First-principles data

1. GaN(0001), with OH on three in four of the top Ga atoms and H2O on the rest, etch step *Ga + *OH + HF(g) + NH3(g) → *Ga-F + H2O(g) + NH3(g) (HF turning OH into H2O, with NH3 as the proton's relay), 1.05 nm² cell: r2SCAN+rVV10 (remark: not checked against measurements; a barrierless path may exist; a higher saddle may lie on the way; the polar slab has an unscreened field; the saddle covers only a later part of the step; the saddle may be that of another motion; the surface is metastable, as it has a lower form) activation energy from an intermediate 0.37 eV, transition-state energy relative to the separated reactants -1.23 eV, max_(i<j) (Ej − Ei) along the reaction path, including desorption 1.44 eV
2. Si0.5Ge0.5(100)-(2×1), with one Cl on each dimer atom, etch step (*Ge)(*Si)GeCl2 + HCl(g) → (*Ge)GeCl3 + *SiH (HCl breaking the Ge-Si back bond; once the site has reacted with 1 HCl), at the Ge that starts bonded to Cl at 2.17, Cl at 2.18, Si at 2.41 and Ge at 2.45 Å, whose 2.41 Å bond breaks, 1.22 nm² cell: HSE06-D3(BJ)//r2SCAN+rVV10 with a ωB97M-V cluster correction (remark: r2SCAN+rVV10 missed its lab check on barriers; a lower path may exist; includes the strain of a crowded layer; one random arrangement of the alloy) energy barrier from the adsorbed reactants to the transition state 2.26 eV, transition-state energy relative to the separated reactants 2.08 eV, reverse barrier height 2.43 eV, overall reaction barrier, taken as the greatest climb from any state to one after it 2.26 eV
3. half-SH, half-H terminated Ge(100)-(2×1) surface (one of each per dimer, every SH on the same side of the row), etch step (*Ge)2(*GeH)Ge(SH) + H2O(g) → (*Ge)2(*GeH)Ge(OH) + H2S(g) (H2O replacing SH), site Ge starting with bonds to S at 2.26 Å and to Ge at 2.45, 2.46, 2.50 Å, 1.28 nm² cell: r2SCAN+rVV10 (remark: this method missed its lab check on barriers) intrinsic activation energy (relative to the adsorbed reactant) 1.21 eV, transition-state energy relative to the separated reactants 0.76 eV, activation energy of the reverse reaction, measured from the adsorbed products 0.58 eV
4. clean (110) surface of InP, reaction Sb (adatom) + P (top layer) → Sb (top layer) + P (adatom) (an adatom's exchange into the top layer), surface cell area 1.47 nm²: r2SCAN+rVV10 (remark: not checked against measurements) forward activation energy 1.00 eV, reverse reaction barrier measured from an intermediate 0.49 eV
5. chlorinated α-Al₂O₃(0001) with 5.1 on-top Cl and 5.1 bridging OH per nm², reaction O-H* + SiH2(NEt2)2 → O-SiH2(NEt2)* + HNEt2 (first ligand exchange), surface cell area 1.37 nm²: HSE06-D3(BJ)//r2SCAN+rVV10 (remark: r2SCAN+rVV10 missed its lab check on barriers) activation barrier relative to an intermediate 2.08 eV, transition-state energy relative to the separated reactants 0.28 eV, reverse reaction barrier measured from an intermediate 2.32 eV
6. pristine Pt(111) surface, reaction WF5* → WF4* + F* (further dissociation; following WF6 → WF5* + F*; the grafted W is bonded to one Pt of the surface), surface cell area 1.07 nm²: r2SCAN+rVV10 (remark: not checked against measurements; its electronic state is in doubt) forward activation energy 0.81 eV, activation energy of the reverse reaction 0.08 eV
7. β-Si3N4(0001) with 6.0 F and 6.0 NH per nm², ligand transfer F* + Ga(NMe2)3 → NMe2* + GaF(NMe2)2, which hands NMe2 to a top Si atom (originally bonded to 3 N and 1 F), 1.50 nm² cell: rev-vdW-DF2//r2SCAN+rVV10 (remark: r2SCAN+rVV10 missed its lab check on barriers) intrinsic activation energy (relative to the adsorbed reactant) 1.12 eV, transition-state energy relative to the separated reactants 0.57 eV, activation energy of the reverse reaction, measured from the adsorbed products 0.79 eV, max_(i<j) (Ej − Ei) along the reaction path, including desorption 1.12 eV
8. (001) SnF₄, ligand transfer F* + SiCl3(CH3) → Cl* + SiFCl2(CH3), which hands Cl to a top Sn atom (originally bonded to 6 F), surface unit cell of 1.65 nm²: ωB97M-V//r2SCAN+rVV10 (remark: r2SCAN+rVV10 missed its lab check on barriers) intrinsic activation energy (relative to the adsorbed reactant) 0.91 eV, transition-state energy relative to the separated reactants 0.50 eV, activation energy of the reverse reaction, measured from the adsorbed products 1.82 eV, max_(i<j) (Ej − Ei) along the reaction path, including desorption 0.91 eV
9. SiO₂(10-10) α-quartz surface bearing 7.6 vicinal silanols/nm², reaction O-H* + AlMe3 → O-AlMe2* + CH4 (first ligand exchange), surface cell area 1.31 nm²: ωB97M-V//r2SCAN+rVV10 with a CCSD(T) cluster correction (remark: r2SCAN+rVV10 missed its lab check on barriers) activation barrier from the adsorbed state 0.66 eV, transition-state energy relative to the separated reactants -0.49 eV, reverse reaction barrier relative to the adsorbed product state 2.51 eV
10. otherwise bare β2(2×4)-reconstructed GaAs(001) surface, reaction AsH2C(CH3)3(g) + CH3* → AsHC(CH3)3* + CH4(g) (exchange with a surface group; the molecule's H atom bonds to the surface group's C atom, and the rest of the molecule stays on the surface) at a surface Ga atom at the trench's edge, next to an H-covered As atom, in-plane cell area 2.55 nm²: ωB97M-V//r2SCAN+rVV10 (remark: not checked against measurements) activation barrier from the adsorbed state 1.84 eV, transition-state energy relative to the separated reactants 0.73 eV, reverse reaction barrier relative to the adsorbed product state 1.36 eV
11. a-Y₂O₃, reaction Y-O + H2 → Y-H + H-O of one molecule with one Y-O bond, single 2.29 Å bond picked for low TS energy, attacked Y 6-fold coordinated by O, leaving O 3-fold coordinated by Y with its other bonds at 104° and 151° to this one: r2SCAN on r2SCAN+rVV10 geometries (remark: barely checked against measurements; a learned potential made the glass; probably about 0.2 eV too low, to judge by coupled cluster on molecules; the search is unsure in glasses with a metal; includes the molecule's move from another atom, where it may react more easily; next to no barrier is left with zero-point energy; the attacked bond doesn't fully break) energy barrier relative to the most stable pre-reaction complex at the bond 0.03 eV
12. β-ZrF4(100) with one added ZrF4 unit, ligand transfer F* + TiCl4 → Cl* + TiFCl3, which hands Cl to the added Zr atom (originally bonded to 6 F; already with 2 Cl in place of as many F), 1.54 nm² cell: r2SCAN+rVV10 (remark: this method missed its lab check on barriers; no saddle was found; other bonds change too) intrinsic activation energy (relative to the adsorbed reactant) 1.06 eV, max_(i<j) (Ej − Ei) along the reaction path, including desorption 1.06 eV
13. pristine Co(0001) surface, reaction AlCl3 → AlCl2* + Cl* (dissociative adsorption), surface cell area 0.84 nm²: r2SCAN+rVV10 (remark: this method missed its lab check on barriers; a barrierless path may exist; a higher saddle may lie on the way; the saddle covers only a later part of the step; the saddle may be that of another motion) activation energy from the start of the reaction path 0.03 eV, transition-state energy relative to the separated reactants -2.19 eV
14. α-AlF3(01-12) with one added AlF3 unit, ligand transfer F* + SiI(CH3)3 → I* + SiF(CH3)3, which hands I to the added Al atom (originally bonded to 5 F), 1.92 nm² cell: rev-vdW-DF2//r2SCAN+rVV10 (remark: r2SCAN+rVV10 missed its lab check on barriers; a higher saddle may lie on the way; a lower path may exist; the barrier may be largely the molecule's release from another site) intrinsic activation energy (relative to the adsorbed reactant) 1.69 eV, transition-state energy relative to the separated reactants 0.82 eV, activation energy of the reverse reaction, measured from the adsorbed products 1.39 eV
15. Si(110):H (1 H per top Si), etch step (*Si)(*SiH)2SiCl + HF(g) → (*Si)(*SiH)SiClF + *SiH2 (HF breaking the Si-Si chain bond), 1.25 nm² supercell: HSE06-D3(BJ)//r2SCAN+rVV10 with a CCSD(T) cluster correction (remark: r2SCAN+rVV10 missed its lab check on barriers) energy barrier from the adsorbed reactants to the transition state 2.49 eV, transition-state energy relative to the separated reactants 2.31 eV, reverse barrier height 2.04 eV
16. (0001) face of 4H-SiC with one hydrogen atom bonded to every surface silicon atom, etch step (*C)SiH3 + *Si-H → *C-*Si + SiH4(g), where the two that stay were already bonded before the step (SiH4 leaving, with a neighbour's H; once the site has reacted with 2 H2), 0.98 nm² supercell: RPBE//r2SCAN+rVV10 (remark: r2SCAN+rVV10 missed its lab check on barriers; on the hexagonally stacked one of this polytype's two terraces) reaction barrier height 0.96 eV, ΔE_overall (maximum of later-state minus earlier-state energy, incl. desorption) 0.96 eV
17. amorphous InGaZnO4, reaction Ga-O + CH3OH → Ga-OCH3 + H-O of one molecule with one Ga-O bond, at one 1.91 Å bond picked for a low transition state, with the attacked Ga bonded to 5 O, and the leaving O to 2 Ga and 1 In at angles of 104° and 105° to the bond: PBE0-D3(BJ) on r2SCAN+rVV10 geometries (remark: barely checked against measurements; a learned potential made the glass; other bonds change too; probably about 0.2 eV too low, to judge by coupled cluster on molecules; the search is unsure in glasses with a metal; includes the molecule's move from another atom, where it may react more easily) energy barrier relative to the most stable pre-reaction complex at the bond 0.24 eV
18. monoclinic ZrO₂(001) bearing 7.5 bridging OH per nm² (hydroxylated), reaction O-Zr(C5H5)(NMe2)2* + H2O → O-Zr(C5H5)(NMe2)(OH)* + HNMe2 (co-reactant's ligand exchange; following O-H* + ZrCp(NMe2)3 → O-Zr(C5H5)(NMe2)2* + HNMe2; the grafted Zr is bonded to two O and one OH of the surface), 1.07 nm² surface cell: r2SCAN+rVV10 (remark: this method missed its lab check on barriers; a higher saddle may lie on the way; the barrier may be largely the molecule's release from another site) Ea (from the adsorbed state) 0.80 eV, transition-state energy relative to the separated reactants -0.14 eV, reverse barrier height measured from the adsorbed product state 1.19 eV
19. clean Ge(001)-(2×1), reaction SiHCl3(g) → SiCl3* + H* (dissociative adsorption; SiCl3 goes to the Sn atom and H to the Ge atom) at neighbouring atoms of two dimers in one row (bare Ge and bare Sn), surface cell area 2.56 nm²: HSE06-D3(BJ)//r2SCAN+rVV10 (remark: r2SCAN+rVV10 missed its lab check on barriers) activation barrier from the adsorbed state 0.74 eV, transition-state energy relative to the separated reactants 0.15 eV, activation energy of the reverse reaction 1.39 eV, effective energy barrier (largest climb from any state to any later state on the path) 0.74 eV
20. amorphous HfSiO4, reaction Si-O + HCl → Si-Cl + H-O of one molecule with one Si-O bond, at one 1.62 Å bond picked as typical, with the attacked Si bonded to 4 O, and the leaving O to 2 Si at an angle of 138° to the bond: r2SCAN+rVV10 (remark: barely checked against measurements; a learned potential made the glass; other bonds change too; probably about 0.2 eV too low, to judge by coupled cluster on molecules; the search is unsure in glasses with a metal; includes the molecule's move from another atom, where it may react more easily; the attacked bond doesn't fully break) energy barrier relative to the most stable pre-reaction complex at the bond 0.90 eV
21. clean Si₀.₅Ge₀.₅(001)-(2×1) with ain-plane = a_Si (ε = −2.0%), reaction N (adatom) + Si (top layer) → N (top layer) + Si (adatom) (an adatom's exchange into the top layer), surface cell area 2.36 nm²: r2SCAN+rVV10 (remark: not checked against measurements; a bare dimer is flat rather than buckled in some state; may be too high, as neighbouring dimers tilt alike at a saddle; one random arrangement of the alloy) activation barrier relative to an intermediate 1.29 eV, reverse reaction barrier measured from an intermediate 0.69 eV
22. hydroxylated monoclinic HfO2(001), with 7.6 bridging OH per nm², reaction O-H* + O-InMe2* → (O)2InMe* + CH4 (later ligand exchange; following O-H* + InMe3 → O-InMe2* + CH4; the grafted In is bonded to two O of the surface), 1.06 nm² cell: RPBE//r2SCAN+rVV10 (remark: r2SCAN+rVV10 missed its lab check on barriers) activation energy Ea 1.06 eV, reverse barrier height measured from the adsorbed product state 1.58 eV
23. a-GeO₂, reaction Ge-O + CH3OH → Ge-OCH3 + H-O of one molecule with one Ge-O bond, averaged over 3 representative bonds: rev-vdW-DF2 on r2SCAN+rVV10 geometries (remark: barely checked against measurements; a learned potential made the glass; probably about 0.2 eV too low, to judge by coupled cluster on molecules; at some sites the attacked bond doesn't fully break; at some sites a higher saddle may lie on the way; at some sites it includes the molecule's move from another atom, where it may react more easily) energy barrier relative to the most stable pre-reaction complex at the bond 1.21 eV
24. adsorbate-free TiN(100), reaction N2H4 → NHNH2* + H* (dissociative adsorption), surface cell area 1.16 nm²: rev-vdW-DF2//r2SCAN+rVV10 (remark: r2SCAN+rVV10 missed its lab check on barriers; its electronic state is in doubt) activation barrier from the adsorbed state 0.73 eV, transition-state energy relative to the separated reactants -0.37 eV, activation energy of the reverse reaction 0.02 eV
25. bare ZrN(100), etch step *NH + HF(g) → F (on 1 Zr) + *NH-H (HF splitting its H-F bond; once the site has reacted with 1 HF), 1.36 nm² cell: RPBE//r2SCAN+rVV10 (remark: not checked against measurements; a barrierless path may exist) intrinsic activation energy (relative to the adsorbed reactant) 0.66 eV, transition-state energy relative to the separated reactants -0.12 eV, activation energy of the reverse reaction 1.76 eV
26. pristine Ag(111) surface, etch step CCl4(g) → CCl3 (on 1 Ag) + Cl (on 3 Ag) (CCl4 breaking its C-Cl bond), surface unit cell of 1.15 nm²: rev-vdW-DF2//r2SCAN+rVV10 (remark: not checked against measurements) intrinsic activation energy (relative to the adsorbed reactant) 0.21 eV, transition-state energy relative to the separated reactants -0.16 eV, activation energy of the reverse reaction 1.15 eV, overall activation barrier (maximum energy increase from any state to a subsequent one) 0.21 eV
27. hydroxylated β-Ga2O3(010), with 5.8 terminal OH and 5.8 bridging OH per nm², reaction O-H* + Ga(iPr)3 → O-Ga(iPr)2* + C3H8 (first ligand exchange), 1.37 nm² cell: rev-vdW-DF2//r2SCAN+rVV10 (remark: r2SCAN+rVV10 missed its lab check on barriers) activation barrier from the adsorbed state 0.84 eV, transition-state energy relative to the separated reactants -0.31 eV, reverse reaction barrier relative to the adsorbed product state 1.80 eV, ΔE‡_overall, largest rise from any state to a subsequent one, desorption step included 0.84 eV
28. H-terminated diamond(110), reaction H(g) + H* → H2(g) (abstraction by a radical) at a surface C atom, surface cell area 1.07 nm²: RPBE//r2SCAN+rVV10 (remark: r2SCAN+rVV10 missed its lab check on barriers) activation barrier from the adsorbed state -0.01 eV, transition-state energy relative to the separated reactants 0.07 eV, reverse reaction barrier relative to the adsorbed product state 0.62 eV, ΔE‡_overall, largest rise from any state to a subsequent one, desorption step included 0.08 eV
29. borophosphosilicate glass with a 3:2:14 molar ratio of boron to phosphorus to silicon (model composition Si₂₈B₆P₄O₇₅), reaction B-O + H2S → B-SH + H-O of one molecule with one B-O bond, for the bond with the lowest-energy transition state found: r2SCAN on r2SCAN+rVV10 geometries (remark: barely checked against measurements; the glass is a bond-switching model; probably about 0.2 eV too low, to judge by coupled cluster on molecules; the attacked bond doesn't fully break; a higher saddle may lie on the way) energy barrier relative to the most stable pre-reaction complex at the bond 1.50 eV
30. a-SiC:H with 42 at.% H (modeled as Si₄₀C₄₄H₆₀), reaction Si-Si + CH3OH → Si-OCH3 + H-Si of one molecule with one Si-Si bond, for the bond with the lowest-energy transition state found: r2SCAN+rVV10 (remark: barely checked against measurements; the glass is a bond-switching model; probably about 0.2 eV too low, to judge by coupled cluster on molecules) energy barrier relative to the most stable pre-reaction complex at the bond 1.68 eV
31. HfF4(100), ligand transfer F* + Zn(CH3)2 → CH3* + ZnF(CH3), which hands CH3 to a top Hf atom (originally bonded to 6 F), 1.52 nm² cell: RPBE//r2SCAN+rVV10 (remark: r2SCAN+rVV10 missed its lab check on barriers; the saddle covers only part of the step; the saddle may be that of another motion) intrinsic activation energy (relative to the adsorbed reactant) 0.23 eV, transition-state energy relative to the separated reactants 0.51 eV, activation energy of the reverse reaction, measured from the adsorbed products -0.02 eV, max_(i<j) (Ej − Ei) along the reaction path, including desorption 1.26 eV
32. a-Si₂N₂O (1.7 NH₂ nm⁻², 3.4 OH nm⁻², 3.4 NH nm⁻²), etch step (*O)SiF3 + HF(g) + HF(g) → *OH + HF(g) + SiF4(g) (HF breaking the last Si-O back bond, with a second HF as the proton's relay; once the site has reacted with 2 HF; the site also has a dative bond to *NH2), Si with initial-state bonds to F at 1.64, 1.64 and 1.67 Å, to N at 1.75 Å and to O at 1.77 Å, 1.77 Å bond cleaving, in a 1.18 nm² cell: rev-vdW-DF2//r2SCAN+rVV10 (remark: r2SCAN+rVV10 missed its lab check on barriers; a higher saddle may lie on the way; a proton is already shared or passed in the adsorbed state; its edge-sharing tetrahedra may be unusually reactive; one patch of a glass that a learned potential made; one site of one small amorphous model; other bonds change too; the reference surface relaxed to a lower form; the relay never takes the proton; the surface is metastable, as it has a lower form) energy barrier from the adsorbed reactants to the transition state 1.81 eV